Simulation summary

1. amorphous oxide with a metal composition of In:Ga:Zn = 4:2:3, In atom (bonded to 5 O and 1 H; to 5 O without the defect; 2.18 Å from the defect) at an O vacancy holding one H (charge -1; as H on metal; the missing O was bonded to 2 In and 1 Ga; nearest metals In at 1.8 Å, In at 1.8 Å, Ga at 2.1 Å, In at 3.1 Å and Ga at 3.2 Å): HSE06 on r2SCAN geometries (remark: such values missed their lab check, which had only other elements; a learned potential made the glass; it may ionize in a larger cell; metals trap two of the electrons, and in HSE06 such forms are almost never as stable as charge +1) C_Q (e²qQ/h) of ¹¹⁵In 172 MHz
2. amorphous In-Ga oxide (In:Ga = 1:1), In atom (with a share of the trapped electrons; neighbours O at 2.14, 2.18, 2.20 and 2.51 Å; nearest metal Ga at 2.67 Å; 1.65 Å from the defect) at an O vacancy (charge 0; the missing O was bonded to 1 In and 2 Ga; nearest metals Ga at 1.5 Å, In at 1.6 Å, Ga at 2.6 Å, Ga at 3.3 Å and In at 3.4 Å): HSE06 on r2SCAN geometries (remark: such values missed their lab check, which had only other elements; a learned potential made the glass) C_Q (e²qQ/h) of ¹¹⁵In -297 MHz, quadrupole asymmetry parameter η 0.85
3. amorphous oxide with a metal composition of In:Ga:Zn = 10:1:1, In atom (bonded to 5 O at 2.02 to 2.32 Å), pristine, quenched model 7: r2SCAN with semicore states (remark: such values missed their lab check, which had only other elements; a learned potential made the glass) C_Q (e²qQ/h) of ¹¹⁵In 247 MHz
4. amorphous In-Zn oxide (In:Zn = 1:1), In atom (bonded to 5 O; 3.81 Å from the defect) at an O vacancy with one H 2.3 Å away (charge -1; as H on metal; the missing O was bonded to 1 In and 3 Zn; the metals nearest to the vacant site are In at 1.5 Å, Zn at 1.7 Å, Zn at 1.9 Å, Zn at 2.4 Å and Zn at 3.4 Å): r²SCAN (remark: such values missed their lab check, which had only other elements; a learned potential made the glass; it may ionize in a larger cell; metals trap two of the electrons, and in HSE06 such forms are almost never as stable as charge +1) C_Q (e²qQ/h) of ¹¹⁵In -128 MHz, quadrupole asymmetry parameter η 0.67
5. a-InZnO (In:Zn = 5:1), In atom (bonded to 5 O at 2.06 to 2.30 Å) (the lower in coupling of 2 such), pristine, quenched model 5: r2SCAN with semicore states (remark: such values missed their lab check, which had only other elements; a learned potential made the glass) C_Q (e²qQ/h) of ¹¹⁵In -253 MHz
6. amorphous In-Ga-Zn oxide (In:Ga:Zn = 5:1:6), In atom (neighbours O at 2.18, 2.23, 2.24, 2.25 and 2.30 Å; H at 1.77 Å; nearest metal Zn at 2.96 Å; 1.77 Å from the defect) at interstitial H (charge -1; as H on metal; nearest metals In at 1.8 Å, In at 1.9 Å, In at 2.8 Å, Ga at 3.1 Å and In at 3.5 Å): r²SCAN (remark: such values missed their lab check, which had only other elements; a learned potential made the glass; usually not the lowest form at this charge; includes a lasting rearrangement of the glass) C_Q (e²qQ/h) of ¹¹⁵In -229 MHz, quadrupole asymmetry parameter η 0.43
7. amorphous In-Ga oxide (In:Ga = 3:1), In atom (bonded to 5 O and 1 H; to 6 O without the defect; 2.36 Å from the defect) (the lower in coupling of 2 such) at an O vacancy holding two H (charge +2; as one H on metal and a hydroxyl; the missing O was bonded to 2 In and 2 Ga; nearest metals Ga at 1.8 Å, In at 2.4 Å, Ga at 2.4 Å, In at 2.4 Å and Ga at 3.4 Å): r²SCAN (remark: such values missed their lab check, which had only other elements; a learned potential made the glass) C_Q (e²qQ/h) of ¹¹⁵In -276 MHz, quadrupole asymmetry parameter η 0.55
8. a-InZnO (In:Zn = 2:1), In atom (bonded to 6 O; 3.70 Å from the defect) at an O vacancy (charge +2; the missing O was bonded to 3 In; nearest metals In at 2.3 Å, In at 2.3 Å, In at 2.4 Å, Zn at 3.1 Å and In at 3.6 Å): r²SCAN (remark: such values missed their lab check, which had only other elements; a learned potential made the glass) C_Q (e²qQ/h) of ¹¹⁵In 112 MHz, quadrupole asymmetry parameter η 0.74
9. amorphous oxide with a metal composition of In:Ga:Zn = 4:1:1, In atom (bonded to 5 O; 2.87 Å from the defect) at interstitial H (charge +1; as a hydroxyl; nearest metals Zn at 2.4 Å, Ga at 2.5 Å, In at 2.6 Å, In at 2.8 Å and In at 2.9 Å): LAK on r2SCAN geometries (remark: such values missed their lab check, which had only other elements; a learned potential made the glass) C_Q (e²qQ/h) of ¹¹⁵In 104 MHz
10. amorphous oxide with a metal composition of In:Ga:Zn = 3:2:1, In atom (bonded to 6 O at 2.07 to 2.41 Å), pristine, quenched model 8: LAK on r2SCAN geometries (remark: such values missed their lab check, which had only other elements; a learned potential made the glass; the sign means little, as η is near 1) C_Q (e²qQ/h) of ¹¹⁵In -204 MHz
11. In2O3 in the amorphous state, In atom (bonded to 6 O at 2.10 to 2.27 Å), pristine, quenched model 7: r2SCAN with semicore states (remark: such values missed their lab check, which had only other elements; a learned potential made the glass) C_Q (e²qQ/h) of ¹¹⁵In -171 MHz
12. a-InGaO (In:Ga = 2:1), In atom (bonded to 5 O; 3.64 Å from the defect) at an O vacancy (charge +2; the missing O was bonded to 2 In and 1 Ga; nearest metals Ga at 2.1 Å, In at 2.3 Å, In at 2.4 Å, In at 3.4 Å and In at 3.6 Å): LAK on r2SCAN geometries (remark: such values missed their lab check, which had only other elements; a learned potential made the glass) C_Q (e²qQ/h) of ¹¹⁵In -268 MHz
13. amorphous oxide with a metal composition of In:Ga:Zn = 5:1:3, In atom (bonded to 5 O at 2.07 to 2.20 Å), pristine, quenched model 5: r2SCAN with semicore states (remark: such values missed their lab check, which had only other elements; a learned potential made the glass) C_Q (e²qQ/h) of ¹¹⁵In -198 MHz
14. amorphous InGaZnO4 of low density (5.24 g/cm³), In atom (with a share of the trapped electrons; neighbours O at 2.09, 2.19, 2.21 and 2.57 Å; nearest metal In at 2.74 Å; 1.56 Å from the defect) at an O vacancy with one H 3.9 Å away (charge -1; as H on metal; the missing O was bonded to 2 In and 1 Ga; the metals nearest to the vacant site are In at 1.6 Å, In at 2.0 Å, In at 2.9 Å, In at 3.5 Å and Ga at 3.5 Å): HSE06 on r2SCAN geometries (remark: such values missed their lab check, which had only other elements; a learned potential made the glass; metals trap two of the electrons, and in HSE06 such forms are almost never as stable as charge +1) C_Q (e²qQ/h) of ¹¹⁵In -374 MHz, quadrupole asymmetry parameter η 0.09
15. amorphous oxide with a metal composition of In:Ga:Zn = 2:1:3, In atom (bonded to 4 O; 3.06 Å from the defect) at interstitial H (charge -1; as H on metal; nearest metals Zn at 1.6 Å, In at 1.9 Å, In at 3.1 Å, In at 3.3 Å and Zn at 3.5 Å): HSE06 on r2SCAN geometries (remark: such values missed their lab check, which had only other elements; a learned potential made the glass; usually not the lowest form at this charge) C_Q (e²qQ/h) of ¹¹⁵In -136 MHz
16. amorphous oxide with a metal composition of In:Ga:Zn = 1:1:4, In atom (bonded to 5 O; to 6 O without the defect; 2.88 Å from the defect) at an O vacancy (charge +2; the missing O was bonded to 2 In and 2 Zn; nearest metals Zn at 2.2 Å, Zn at 2.2 Å, Ga at 2.7 Å, In at 2.8 Å and In at 2.9 Å): r²SCAN (remark: such values missed their lab check, which had only other elements; a learned potential made the glass) C_Q (e²qQ/h) of ¹¹⁵In 223 MHz, quadrupole asymmetry parameter η 0.56
17. a-InGaO (In:Ga = 1:2), In atom (bonded to 6 O; 3.63 Å from the defect) at an O vacancy (charge 0; the missing O was bonded to 1 In and 2 Ga; nearest metals Ga at 1.2 Å, In at 2.2 Å, Ga at 2.6 Å, Ga at 2.8 Å and Ga at 3.5 Å): HSE06 on r2SCAN geometries (remark: such values missed their lab check, which had only other elements; a learned potential made the glass; the sign means little, as η is near 1) C_Q (e²qQ/h) of ¹¹⁵In 205 MHz
18. amorphous oxide with a metal composition of In:Ga:Zn = 2:1:1, In atom (bonded to 6 O; 3.79 Å from the defect) at an O vacancy with one H 2.6 Å away (charge -1; as H on metal; the missing O was bonded to 1 In, 1 Ga and 2 Zn; the metals nearest to the vacant site are Ga at 1.6 Å, In at 1.7 Å, Zn at 2.2 Å, Zn at 2.3 Å and Zn at 3.6 Å): HSE06 on r2SCAN geometries (remark: such values missed their lab check, which had only other elements; a learned potential made the glass; metals trap two of the electrons, and in HSE06 such forms are almost never as stable as charge +1) C_Q (e²qQ/h) of ¹¹⁵In -165 MHz
19. amorphous In-Ga-Zn oxide (In:Ga:Zn = 3:1:1), In atom (with a share of the trapped electrons; neighbours O at 2.03, 2.10 and 2.21 Å; nearest metal In at 2.71 Å; 3.85 Å from the defect) at interstitial H (charge -1; as a hydroxyl; nearest metals Zn at 2.4 Å, Zn at 2.7 Å, In at 2.7 Å, In at 2.9 Å and In at 2.9 Å): HSE06 on r2SCAN geometries (remark: such values missed their lab check, which had only other elements; a learned potential made the glass; metals trap two of the electrons, and in HSE06 such forms are almost never as stable as charge +1; includes a lasting rearrangement of the glass) C_Q (e²qQ/h) of ¹¹⁵In 293 MHz, quadrupole asymmetry parameter η 0.73
20. amorphous oxide with a metal composition of In:Ga:Zn = 1:4:1, In atom (bonded to 4 O; 3.34 Å from the defect) at an O vacancy (charge 0; the missing O was bonded to 3 Ga; nearest metals Ga at 2.2 Å, Ga at 2.3 Å, Ga at 2.3 Å, Zn at 2.8 Å and Ga at 3.1 Å): LAK on r2SCAN geometries (remark: such values missed their lab check, which had only other elements; a learned potential made the glass; includes a lasting rearrangement of the glass) C_Q (e²qQ/h) of ¹¹⁵In -134 MHz
21. amorphous oxide with a metal composition of In:Ga:Zn = 1:1:2, In atom (bonded to 6 O; 3.02 Å from the defect) at interstitial H (charge -1; as H on metal; nearest metals Zn at 1.8 Å, Zn at 1.8 Å, Zn at 2.5 Å, Zn at 2.7 Å and In at 3.0 Å): LAK on r2SCAN geometries (remark: such values missed their lab check, which had only other elements; a learned potential made the glass; usually not the lowest form at this charge; the sign means little, as η is near 1) C_Q (e²qQ/h) of ¹¹⁵In 155 MHz
22. a-InZnO (In:Zn = 1:2), In atom (bonded to 5 O; 3.28 Å from the defect) at an O vacancy (charge 0; the missing O was bonded to 5 Zn; nearest metals Zn at 1.7 Å, Zn at 1.8 Å, Zn at 2.0 Å, Zn at 2.1 Å and Zn at 2.5 Å): LAK on r2SCAN geometries (remark: such values missed their lab check, which had only other elements; a learned potential made the glass; it may ionize in a larger cell) C_Q (e²qQ/h) of ¹¹⁵In -177 MHz
23. amorphous oxide with a metal composition of In:Ga:Zn = 2:3:1, In atom (bonded to 6 O at 2.10 to 2.25 Å), pristine, quenched model 3: r2SCAN with semicore states (remark: such values missed their lab check, which had only other elements; a learned potential made the glass) C_Q (e²qQ/h) of ¹¹⁵In -157 MHz
24. amorphous oxide with a metal composition of In:Ga:Zn = 2:1:2, In atom (bonded to 6 O; 3.04 Å from the defect) at interstitial H (charge -1; as a hydroxyl; nearest metals Zn at 2.4 Å, In at 2.5 Å, Zn at 2.7 Å, In at 2.9 Å and In at 3.0 Å): LAK on r2SCAN geometries (remark: such values missed their lab check, which had only other elements; a learned potential made the glass; it may ionize in a larger cell; metals trap two of the electrons, and in HSE06 such forms are almost never as stable as charge +1) C_Q (e²qQ/h) of ¹¹⁵In -186 MHz